pre-reaction complex for the gas-phase abstraction reaction ZrF₄ + SiH₃ → ZrF₃ + SiH₃F, doublet by PW6B95-D3(BJ)//ωB97X-D3(BJ) (remark: not checked against measurements) → ΔH_298 with respect to the isolated reactants -17.0 kJ/mol
reactant complex of the gas-phase abstraction Ru(C2H5)Cp(CO)2 + OH → Ru(C2H4)Cp(CO)2 + H2O, doublet by PBE0-D3(BJ)//ωB97X-D3(BJ) (remark: not checked against measurements) → ΔH_298 with respect to the isolated reactants -12.1 kJ/mol
an intermediate of the gas-phase ligand exchange HfI4 + Al(CH3)2Cl → HfClI3 + Al(CH3)2I, singlet, with both the old and the new bonds by ωB97M-V//ωB97X-D3(BJ) (remark: not checked against measurements) → ΔH_298 with respect to the isolated reactants -74.0 kJ/mol
the reactant complex of the gas-phase oxygen transfer Ru(chd)(CO)2 + N2O → RuO(chd)(CO)2 + N2, singlet; chd: 1,3-cyclohexadiene by PW6B95-D3(BJ)//ωB97X-D3(BJ) (remark: not checked against measurements) → ΔH_298 with respect to the isolated reactants -50.2 kJ/mol
intermediate in the gas-phase ligand metathesis CuCl + Al(C₂H₅)₃ → Cu(C₂H₅) + Al(C₂H₅)₂Cl, singlet, with both the old and the new bonds by ωB97M-V//ωB97X-D3(BJ) (remark: not checked against measurements) → ΔH_298 with respect to the isolated reactants -155.9 kJ/mol
product complex of the gas-phase oxygen transfer MoO2Cl2 + CO → MoOCl2 + CO2, singlet by PW6B95-D3(BJ)//ωB97X-D3(BJ) (remark: not checked against measurements; spin-contaminated) → ΔH_298 with respect to the isolated reactants 44.1 kJ/mol
the product complex of the gas-phase ligand exchange RuOF4 + AlH3 → RuH(O)F3 + AlH2F, singlet by r²SCAN-D4//ωB97X-D3(BJ) (remark: not checked against measurements) → ΔH_298 with respect to the isolated reactants -321.7 kJ/mol
gas-phase Si(OCH₃)₄ + AlH₃ ligand-exchange product complex before dissociation into SiH(OCH₃)₃ and AlH₂(CH₃O), singlet by r²SCAN-D4//ωB97X-D3(BJ) (remark: not checked against measurements) → ΔH_298 with respect to the isolated reactants -128.3 kJ/mol
the reactant complex of the gas-phase protolysis RhCl(PF3)2 + CH3OH → Rh(CH3O)(PF3)2 + HCl, singlet by r²SCAN-D4//ωB97X-D3(BJ) (remark: not checked against measurements) → ΔH_298 with respect to the isolated reactants -114.3 kJ/mol
the product complex of the gas-phase silylation Ru(CH3)Cp(CO)2 + SiH4 → Ru(SiH3)(CH3)(CO)2 + CpH, singlet by PW6B95-D3(BJ)//ωB97X-D3(BJ) (remark: not checked against measurements) → ΔH_298 with respect to the isolated reactants 49.8 kJ/mol
pre-reaction complex for the gas-phase abstraction reaction TiBr₄ + SiCl₃ → TiBr₃ + SiBrCl₃, doublet by PW6B95-D3(BJ)//ωB97X-D3(BJ) (remark: not checked against measurements) → ΔH_298 with respect to the isolated reactants -34.1 kJ/mol
reactant complex of the gas-phase protolysis Rh(acac)3 + CH3OH → Rh(CH3O)(acac)2 + Hacac, singlet; Hacac: acetylacetone (enol), acac: acetylacetonate by PBE0-D3(BJ)//ωB97X-D3(BJ) (remark: not checked against measurements) → ΔH_298 with respect to the isolated reactants -36.7 kJ/mol
reactant complex of the gas-phase oxidative addition Ir(acac)(CO) + HCl → IrH(acac)Cl(CO), singlet; acac: acetylacetonate by r²SCAN-D4//ωB97X-D3(BJ) (remark: not checked against measurements) → ΔH_298 with respect to the isolated reactants -100.5 kJ/mol
reactant complex of the gas-phase reaction Zr(N(CH3)2)4 + cyclo[NHSiH2NHSiH2] → Zr(NHSiH2NHSiH2N(CH3)2)(N(CH3)2)3, singlet; second reactant: a molecular model of a silazane ring of two Si; surface modeled: silicon nitride by ωB97M-V//ωB97X-D3(BJ) (remark: not checked against measurements; a structure keeps a stray imaginary mode) → ΔH_298 with respect to the isolated reactants -66.2 kJ/mol
reactant complex of the gas-phase oxidative addition NbCp(CO)3 + HCl → NbHCpCl(CO)3, singlet by ωB97M-V//ωB97X-D3(BJ) (remark: not checked against measurements) → ΔH_298 with respect to the isolated reactants -49.5 kJ/mol
reactant complex of the gas-phase protolysis Al(CH3CH(CH3)O)(CH3)2 + N2H4 → Al(NH2NH)(CH3)2 + CH3CH(CH3)OH, singlet by PBE0-D3(BJ)//ωB97X-D3(BJ) (remark: not checked against measurements) → ΔH_298 with respect to the isolated reactants -109.6 kJ/mol